Task: estimate the r²SCAN result for an In atom (with a share of the trapped electrons; neighbours O at 2.12, 2.19 and 2.28 Å; H at 2.18 Å; nearest metal In at 2.87 Å; 2.06 Å from the defect) at an O vacancy holding one H (charge -1; as H on metal; the missing O was bonded to 1 In and 2 Ga; nearest metals Ga at 1.8 Å, In at 2.1 Å, Ga at 2.4 Å, In at 3.0 Å and Ga at 3.6 Å) in amorphous indium-gallium oxide (1:2 In:Ga) (remark: not checked against measurements; a learned potential made the glass; it may ionize in a larger cell; metals trap two of the electrons, and in HSE06 such forms are almost never as stable as charge +1; without the cell's charged background, about 0.2 eV higher per unit of positive charge; with the core hole its sign may differ).
Answer: initial-state In 1s core-level shift (CLS) from the mean In binding energy in the defect-free film 0.03 eV and ΔEB(In 1s, initial state) with respect to the same site in the defect-free cell -0.20 eV

Q: What does HSE06 on r2SCAN+rVV10 geometries give for perovskite CaTiO3 with 4 Ba for Ca and 4 Zr for Ti in 8 formula units (one quasi-random cell, stress-free, space group P1) (remark: not checked against measurements)?
A: The calculated Eg is 4.14 eV.